Calculated properties

crystal  space group  case  theory  γ_surf [J/m²]
Ca7Ge3N2  I4/mmm  (001) surface  DFT-r2SCAN  0.39